Computed values

- monoclinic BiCrO3 [P2_1/c]: r2SCAN+U shifted to the HSE06 gap static refractive index n(0) 2.43, electronic dielectric constant 5.89, RI at 589 nm 2.55, Δn (long-wavelength limit) 0.061, double refraction for 589 nm light 0.079, Abbe number Vd 15
- tetragonal Cs2BaNp2S7 [I4/mmm]: r2SCAN+rVV10 shifted to the HSE06 gap static refractive index n(0) 2.71, electronic dielectric constant 7.34, RI at 589 nm 2.58, Δn (long-wavelength limit) 0.173, double refraction for 589 nm light 0.726, lowest photon energy with direct absorption coefficient α_dir ≥ 1 μm⁻¹ 1.27 eV
- monoclinic Pd2RuF8 [C2/m]: r2SCAN shifted to the HSE06 gap static refractive index n(0) 2.00, electronic dielectric constant 3.99, RI at 589 nm 2.16, Δn (long-wavelength limit) 0.150, double refraction for 589 nm light 0.277, lowest photon energy with direct absorption coefficient α_dir ≥ 1 μm⁻¹ 2.84 eV
- layered double perovskite Cs4Bi2CdCl12: r2SCAN+rVV10 shifted to the HSE06 gap static refractive index n(0) 1.87, electronic dielectric constant 3.49, RI at 589 nm 1.92, Δn (long-wavelength limit) 0.002, double refraction for 589 nm light 0.002, Abbe number Vd 22
- Ba2PbB6O12 [R-3c]: r2SCAN shifted to the HSE06 gap+SOC static refractive index n(0) 1.72, electronic dielectric constant 2.97, RI at 589 nm 1.75, Δn (long-wavelength limit) 0.074, double refraction for 589 nm light 0.078, Abbe number Vd 41
- monoclinic SnP2O7 [P2_1/c]: r2SCAN shifted to the HSE06 gap static refractive index n(0) 1.59, electronic dielectric constant 2.51, RI at 589 nm 1.60, Δn (long-wavelength limit) 0.011, double refraction for 589 nm light 0.011, Abbe number Vd 71
- monoclinic Na2TlMnO4 [P2/m]: r2SCAN+U shifted to the HSE06 gap static refractive index n(0) 2.07, electronic dielectric constant 4.27, RI at 589 nm 2.16, Δn (long-wavelength limit) 0.286, double refraction for 589 nm light 0.318, lowest photon energy with direct absorption coefficient α_dir ≥ 1 μm⁻¹ 3.05 eV
- monoclinic Ba3Nb2S9 [P2_1/c]: r2SCAN+rVV10 shifted to the HSE06 gap static refractive index n(0) 2.66, electronic dielectric constant 7.05, RI at 589 nm 3.02, Δn (long-wavelength limit) 0.161, double refraction for 589 nm light 0.236, lowest photon energy with direct absorption coefficient α_dir ≥ 1 μm⁻¹ 2.39 eV
- triclinic CuCoP2O7 [P1]: r2SCAN+U shifted to the HSE06 gap static refractive index n(0) 1.76, electronic dielectric constant 3.11, RI at 589 nm 1.81, Δn (long-wavelength limit) 0.134, double refraction for 589 nm light 0.171, Abbe number Vd 19
- tetragonal RbCd2GaO4 [I-42m]: r2SCAN shifted to the HSE06 gap static refractive index n(0) 1.96, electronic dielectric constant 3.83, RI at 589 nm 2.07, Δn (long-wavelength limit) 0.075, double refraction for 589 nm light 0.051, lowest photon energy with direct absorption coefficient α_dir ≥ 1 μm⁻¹ 2.44 eV
- orthorhombic CsCuO [Cmcm]: r2SCAN+rVV10 shifted to the HSE06 gap static refractive index n(0) 1.95, electronic dielectric constant 3.80, RI at 589 nm 2.20, Δn (long-wavelength limit) 0.350, double refraction for 589 nm light 0.839, lowest photon energy with direct absorption coefficient α_dir ≥ 1 μm⁻¹ 2.22 eV
- rhombohedral CaBi2S4 [R-3m]: r2SCAN+rVV10 shifted to the HSE06 gap static refractive index n(0) 2.98, electronic dielectric constant 8.86, RI at 589 nm 3.38, Δn (long-wavelength limit) 0.189, double refraction for 589 nm light 0.290, lowest photon energy with direct absorption coefficient α_dir ≥ 1 μm⁻¹ 2.24 eV
- AgAuV2S4 [P-3m1]: r2SCAN shifted to the HSE06 gap static refractive index n(0) 4.82, electronic dielectric constant 23.2, RI at 589 nm 3.23, Δn (long-wavelength limit) 0.969, double refraction for 589 nm light 0.312, lowest photon energy with direct absorption coefficient α_dir ≥ 1 μm⁻¹ 0.25 eV
- orthorhombic BaAcAgS3 [Cmcm]: r2SCAN+rVV10 shifted to the HSE06 gap static refractive index n(0) 2.35, electronic dielectric constant 5.51, RI at 589 nm 2.47, Δn (long-wavelength limit) 0.059, double refraction for 589 nm light 0.068, Abbe number Vd 14
- rhombohedral MgCd3(CO3)4 [R-3]: r2SCAN shifted to the HSE06 gap static refractive index n(0) 1.72, electronic dielectric constant 2.97, RI at 589 nm 1.74, Δn (long-wavelength limit) 0.190, double refraction for 589 nm light 0.201, Abbe number Vd 56
- orthorhombic Cs2Zn3SiP4 [C222]: r2SCAN shifted to the HSE06 gap static refractive index n(0) 2.70, electronic dielectric constant 7.28, RI at 589 nm 2.96, Δn (long-wavelength limit) 0.277, double refraction for 589 nm light 0.431, lowest photon energy with direct absorption coefficient α_dir ≥ 1 μm⁻¹ 2.29 eV